Task: estimate the r2SCAN+rVV10 result for the reaction H2O(g) → OH* + H* (dissociative adsorption; OH goes to the Si atom and H to the Ge atom) at the two atoms of one dimer (bare Si and bare Ge) on clean Si(001)-2x1 (2.36 nm² cell) (remark: not checked against measurements).
Answer: ΔE_ads before reaction (negative if bound) -0.95 eV and reaction energy from separated reactants to product -2.29 eV

Q: What does HSE06-D3(BJ)//r2SCAN+rVV10 with a ωB97M-V cluster correction give for the reaction GeH3CH3(g) → GeH2CH3* + H* (dissociative adsorption) at the two atoms of one dimer (bare Si and bare Si) on otherwise Cl-passivated Si(001)-2×1 surface (2.36 nm² cell) (remark: not checked against measurements)?
A: The ΔE_ads before reaction (negative if bound) is -0.89 eV and the reaction energy from separated reactants to product is -2.73 eV.

Task: estimate the RPBE//r2SCAN+rVV10 result for the etch step (*N)2SiF2 + HCl(g) → (*N)SiClF2 + *NH (HCl breaking the Si-N back bond; once the site has reacted with 1 HF) on amorphous Si3N4 with 4.3 NH2 and 4.3 NH per nm² (at the Si that starts bonded to F at 1.59, F at 1.61, N at 1.73 and N at 1.75 Å, whose 1.73 Å bond breaks, 1.16 nm² cell) (remark: not checked against measurements; one patch of a glass that a learned potential made; one site of one small amorphous model; the surface is metastable, as it has a lower form).
Answer: energy of adsorption before reaction (negative = favourable) 0.13 eV

Task: estimate the RPBE//r2SCAN+rVV10 result for the reaction B-O-H* + Hf(NMe2)4 → B-O-Hf(NMe2)3* + HNMe2 (next cycle's ligand exchange; following O-H* + BCl3 → O-BCl2* + HCl and then O-BCl2* + H2O → O-BCl(OH)* + HCl and then O-BCl(OH)* + H2O → O-B(OH)2* + HCl; the grafted B is bonded to one O of the surface) on α-cristobalite SiO2(101) with 4.9 single silanols per nm² (1.63 nm² cell) (remark: not checked against measurements).
Answer: ΔE_ads before reaction (negative if bound) -0.21 eV, energy of the separated products relative to the separated reactants 0.53 eV, ΔE_rxn from the separated reactants to the separated products, at the most favourable site found -0.27 eV, reaction energy from separated reactants to adsorbed products, before desorption -0.84 eV and desorption energy of the gas-phase product 1.38 eV